First-principles data

hafnium zirconate (HfZrO4) in No. 7, Mg-vacancy pair (Mg_Hf–V_O), polar orthorhombic phase, Hf and Zr in alternate (001) planes, charge +1, spin 1/2, on the O site with 2 Hf and 1 Zr at a mean 2.11 Å, about C1 symmetry, nucleus: O with 1 Hf at 2.09 Å and 2 Zr at 2.09 to 2.15 Å, 2.62 Å from the atom with the most spin
functional: hybrid DFT (HSE06)
remark: this charge is never the stable one
net p spin on the atom (in its PAW sphere): 0.025 electrons

alpha-Al2O3 in R-3c, Ca on Al's site, charge 0, spin 1/2, about C1 symmetry, nucleus: O with 4 Al at 1.87 to 2.15 Å and 1 O at 2.12 Å, 2.12 Å from the atom with the most spin
functional: hybrid DFT (HSE06)
net p spin on the atom (in its PAW sphere): 0.392 electrons